Ru (0001), bare, reaction Hf(NMe2)4 → C8H23HfN4* + H* (by C-H scission; Hf(NMe2)4 = tetrakis(dimethylamido)hafnium) at a full inhibitor layer of 1,3-dimethylimidazol-2-ylidene (bound by IMe → C5H7N2* + ½ H2; 3.8 per nm²), in-plane cell area 1.57 nm²
functional: r2SCAN+rVV10
transition-state C–H distance (reacting atoms): 1.89 angstrom
transition-state H–Ru distance (reacting atoms): 1.86 angstrom
transition-state C–Ru distance (reacting atoms): 3.65 angstrom

bare W(110), reaction Hf(NMe2)4 → C8H23HfN4* + H* (by C-H scission; Hf(NMe2)4 = tetrakis(dimethylamido)hafnium) at a full inhibitor layer of ethanethiol (bound by EtSH → C2H5S* + ½ H2; 6.1 per nm²), less one molecule per cell,, 1.48 nm² cell
functional: r2SCAN+rVV10
remark: the inhibitors move aside, over an unknown barrier
transition-state C–H distance (reacting atoms): 1.60 angstrom
transition-state H–W distance (reacting atoms): 1.85 angstrom
transition-state C–W distance (reacting atoms): 2.57 angstrom

bare Cu(111), reaction Ru(EtCp)2 → C14H17Ru* + H* (by C-H scission; Ru(EtCp)2 = bis(ethylcyclopentadienyl)ruthenium) at a full inhibitor layer of pyridine (bound by pyridine → C5H4N* + ½ H2; 4.7 per nm²), less one molecule per cell,, 1.48 nm² cell
functional: r2SCAN+rVV10
remark: an unconfirmed saddle
transition-state C–H distance (reacting atoms): 1.68 angstrom
transition-state H–Cu distance (reacting atoms): 1.67 angstrom
transition-state C–Cu distance (reacting atoms): 2.05 angstrom

pristine TiN(100), reaction RuCp2 → C10H9Ru* + H* (by C-H scission, on the surface's metal atoms; RuCp2 = bis(cyclopentadienyl)ruthenium) at a full inhibitor layer of aniline (bound by aniline → C6H6N* + ½ H2; 4.5 per nm²), less one molecule per cell,, in-plane cell area 1.78 nm²
functional: r2SCAN+rVV10
remark: an unconfirmed saddle
transition-state C–H distance (reacting atoms): 1.50 angstrom
transition-state H–Ti distance (reacting atoms): 2.56 angstrom
transition-state C–Ti distance (reacting atoms): 3.29 angstrom